Simulation summary

shandite-type Ni₃In₂Se₂, N_Se defect, 1 in 8 by r2SCAN meta-GGA -> cell parameter a 5.401 Å, unit-cell parameter c 13.87 Å, average distance from the dopant site to its 3 nearest neighbors 1.847 Å, relative change in volume per atom -2.700 %
C2 Nb2 Zr1 in Immm, #71 by r2SCAN meta-GGA -> cell parameter a 3.250 Å, cell length b 4.370 Å, unit-cell parameter c 9.971 Å, crystallographic density Dx 7.059 g/cc, ⟨dNN⟩ 2.210 Å, shortest interatomic contact 2.180 Å
ordered In₀.₇₅Ga₀.₂₅Se in P6̄m2, #187 by r2SCAN+D3(BJ) -> cell parameter a 3.949 Å, unit-cell parameter c 33.56 Å
In6AlN7 in R3m, Ge substituting for N (site 5 of 7), 14.3% Ge by r2SCAN meta-GGA -> cell parameter a 3.499 Å, unit-cell parameter c 64.00 Å, average distance from the dopant site to its 4 nearest neighbors 2.648 Å, relative change in volume per atom 8.800 %